r2SCAN+D4 predicts that Hg2TeSe in Pmn21 has an average volume per atom of 31 Å³/atom.